First-principles data

rev-vdW-DF2 run on Br adatom on clean Ru(0001), surface concentration 0.99E14 cm-2 finished: d_min(Br_ads-Ru_surf) = 2.59 Å